{"compound": "fluorinated α-Al2O3(0001), with 10.2 F per nm²", "system": "reaction AlCl* + F* + SiCl4(g) → AlCl2* + SiFCl3(g) at a top Al atom (originally bonded to 3 F and 3 O), in a rebuilt form of the surface, 1.37 nm² cell", "method": "HSE06-D3(BJ)//r2SCAN+rVV10", "remark": "not checked against measurements; a state may be metastable; the starting site has a lower form; the surface has many rebuilt forms, and lower ones may exist", "reaction energy of the ligand uptake step [eV]": -0.16}